Simulation summary

* CdTe:Br (F-43m, N_Br = 9.0×10²⁰ cm⁻³, 6.25% of Te sites), regular array of uncharged dopant atoms, r2SCAN+rVV10-optimized cell of the undoped host, spin-orbit effects omitted: LAK on r2SCAN geometries (remark: the same calculation in HSE06 missed its lab check) theoretical doping-induced band gap change between the host-like band edges -0.097 eV
* InGaZnO4 (R3m) with [Y_In] = 7.7×10²⁰ cm⁻³ (6.25% of all In sites), periodically doped crystal, Ga and Zn segregated by layer, neutral dopants, cell held at the pristine r2SCAN size and shape, no spin-orbit interaction: TASK on r2SCAN geometries (remark: the same calculation in HSE06 missed its lab check) theoretical doping-induced band gap change between the host-like band edges 0.075 eV
* F-43m BAs with [Te_As] = 1.1×10²¹ cm⁻³ (3.12% of As sites), non-SOC calculation, ordered array of neutral impurities, host at its undoped r2SCAN lattice constants: TASK on r2SCAN geometries (remark: the same calculation in HSE06 missed its lab check) theoretical doping-induced band gap change between the host-like band edges -0.053 eV
* InP (F-43m) with Al on 1.56% of the In sites (3.1×10²⁰ cm⁻³), periodic array of neutral dopants, at the undoped r2SCAN+rVV10 lattice, no spin-orbit coupling: r2SCAN (remark: the same calculation in HSE06 missed its lab check) theoretical doping-induced band gap change between the host-like band edges 0.015 eV
* ZnTe:Na (F-43m, N_Na = 2.8×10²⁰ cm⁻³, 1.56% of Zn sites), regular array of uncharged dopant atoms, r2SCAN+rVV10-optimized cell of the undoped host, spin-orbit effects omitted: TASK on r2SCAN geometries (remark: the same calculation in HSE06 missed its lab check) theoretical doping-induced band gap change between the host-like band edges -0.019 eV
* InGaZnO4 (R3m) with [Zr_In] = 4.9×10²⁰ cm⁻³ (4% of all In sites), periodically doped crystal, Ga and Zn segregated by layer, neutral dopants, cell held at the pristine r2SCAN size and shape, no spin-orbit interaction: r2SCAN (remark: the same calculation in HSE06 missed its lab check) theoretical doping-induced band gap change between the host-like band edges 0.027 eV
* AlP:Mg (F-43m, N_Mg = 3.8×10²⁰ cm⁻³, 1.56% of Al sites), non-SOC calculation, ordered array of neutral impurities, host at its undoped r2SCAN lattice constants: LAK on r2SCAN geometries (remark: the same calculation in HSE06 missed its lab check) theoretical doping-induced band gap change between the host-like band edges -0.047 eV
* F-43m AlAs with [Te_As] = 1.4×10²¹ cm⁻³ (6.25% of As sites), non-SOC calculation, ordered array of neutral impurities, host at its undoped r2SCAN lattice constants: HSE06 on r2SCAN geometries (remark: this method missed its lab check) theoretical doping-induced band gap change between the host-like band edges -0.037 eV
* GaAs (F-43m) with F on 3.12% of the As sites (6.9×10²⁰ cm⁻³), periodic neutral dopants on C2v sites, pristine r2SCAN cell, no SOC: LAK on r2SCAN geometries (remark: not checked against measurements; other states lie between the host-like edges) theoretical doping-induced band gap change between the host-like band edges 0.141 eV
* 2H-WSe2 (P63/mmc) with Si on 2.08% of the Se sites (6.7×10²⁰ cm⁻³), bulk layered crystal, periodic array of neutral dopants, at the undoped r2SCAN+rVV10 lattice, no spin-orbit coupling: HSE06 on r2SCAN+rVV10 geometries (remark: not checked against measurements; other states lie between the host-like edges) theoretical doping-induced band gap change between the host-like band edges 0.083 eV, theoretical energy gap between the highest occupied and lowest unoccupied bands of the doped cell on the k-point mesh 1.068 eV
* InP (F-43m) with Y on 1.56% of the In sites (3.1×10²⁰ cm⁻³), periodic array of neutral dopants, at the undoped r2SCAN+rVV10 lattice, no spin-orbit coupling: r2SCAN (remark: the same calculation in HSE06 missed its lab check) theoretical doping-induced band gap change between the host-like band edges 0.056 eV
* Zn2SnO4 (P4122):Ge_Sn 12.5%, 1.5×10²¹ cm⁻³, non-SOC calculation, ordered array of neutral impurities, host at its undoped r2SCAN lattice constants: TASK on r2SCAN geometries (remark: the same calculation in HSE06 missed its lab check) theoretical doping-induced band gap change between the host-like band edges -0.016 eV
* AlP:C (F-43m, N_C = 7.6×10²⁰ cm⁻³, 3.12% of P sites), non-SOC calculation, ordered array of neutral impurities, host at its undoped r2SCAN lattice constants: LAK on r2SCAN geometries (remark: the same calculation in HSE06 missed its lab check) theoretical doping-induced band gap change between the host-like band edges -0.013 eV
* C2/m β-Ga2O3 with 1.11% S substitution on the O sublattice (6.3×10²⁰ dopants/cm³), dopants neutral and periodically arranged, site beside 3 Ga, 1 of which tetrahedral, cell fixed at undoped r2SCAN, no SOC: TASK on r2SCAN geometries (remark: the same calculation in HSE06 missed its lab check; other states lie between the host-like edges) theoretical doping-induced band gap change between the host-like band edges 0.097 eV
* Zn2SnO4 (P4122):Ge_Sn 25%, 3.1×10²¹ cm⁻³, non-SOC calculation, ordered array of neutral impurities, host at its undoped r2SCAN lattice constants: LAK on r2SCAN geometries (remark: the same calculation in HSE06 missed its lab check; other states lie between the host-like edges) theoretical doping-induced band gap change between the host-like band edges -0.067 eV
* wurtzite CdS (P63mc) with Al on 2.78% of the Cd sites (5.5×10²⁰ cm⁻³), periodic array of neutral dopants, at the undoped r2SCAN+rVV10 lattice, no spin-orbit coupling: HSE06 on r2SCAN geometries (remark: this method missed its lab check) theoretical doping-induced band gap change between the host-like band edges -0.076 eV
* crystalline InGaZnO4 (R3m) at a substitutional S doping level of 1.4×10²¹/cm³ (O-site fraction 2.78%), Ga and Zn in separate layers, periodic neutral dopants, site beside 1 Ga and 3 Zn, undoped r2SCAN lattice, site symmetry m, no SOC: TASK on r2SCAN geometries (remark: the same calculation in HSE06 missed its lab check; another form is close in energy, and other methods may prefer it) theoretical doping-induced band gap change between the host-like band edges -0.160 eV
* GaN:Hf (P63mc, [Hf] = 2.7×10²¹ cm⁻³, 6.25% of Ga sites), non-SOC calculation, ordered array of neutral impurities, host at its undoped r2SCAN lattice constants: LAK on r2SCAN geometries (remark: the same calculation in HSE06 missed its lab check) theoretical doping-induced band gap change between the host-like band edges 0.045 eV
* β-Ga2O3 (C2/m) with Ce on 1.67% of the Ga sites (6.3×10²⁰ cm⁻³), periodic array of neutral dopants, site beside 6 O, at the undoped r2SCAN lattice, no spin-orbit coupling: TASK on r2SCAN geometries (remark: the same calculation in HSE06 missed its lab check; dopant states pin the Fermi level, so the carrier count is an estimate) theoretical doping-induced band gap change between the host-like band edges 0.066 eV
* InGaZnO4 (R3m) with Tl on 6.25% of the Ga sites (7.7×10²⁰ cm⁻³), crystal with Ga and Zn in separate layers, periodic array of neutral dopants, at the undoped r2SCAN lattice, no spin-orbit coupling: LAK on r2SCAN geometries (remark: the same calculation in HSE06 missed its lab check) theoretical doping-induced band gap change between the host-like band edges -0.128 eV
* F-43m AlAs with [Ge_Al] = 1.4×10²¹ cm⁻³ (6.25% of Al sites), non-SOC calculation, ordered array of neutral impurities, host at its undoped r2SCAN lattice constants: r2SCAN (remark: not checked against measurements; its carriers are neither clearly free nor bound) theoretical doping-induced band gap change between the host-like band edges -0.009 eV
* H-substituted cubic SrTiO3 (Pm-3m) ([H] = 2.1×10²¹ cm⁻³, 4.17% of O sites), non-SOC calculation, ordered array of neutral impurities, host at its undoped r2SCAN lattice constants: r2SCAN (remark: the same calculation in HSE06 missed its lab check) theoretical doping-induced band gap change between the host-like band edges 0.261 eV
* InSb:Cd (F-43m, N_Cd = 2.3×10²⁰ cm⁻³, 1.56% of In sites), regular array of uncharged dopant atoms, r2SCAN+rVV10-optimized cell of the undoped host, spin-orbit effects omitted: r2SCAN (remark: the same calculation in HSE06 missed its lab check) theoretical doping-induced band gap change between the host-like band edges -0.004 eV
* cubic SrTiO3 (Pm-3m) with Sn on 3.7% of the Ti sites (6.2×10²⁰ cm⁻³), periodic array of neutral dopants, at the undoped r2SCAN lattice, no spin-orbit coupling: r2SCAN (remark: the same calculation in HSE06 missed its lab check; forms that distort the whole host were lower) theoretical doping-induced band gap change between the host-like band edges 0.042 eV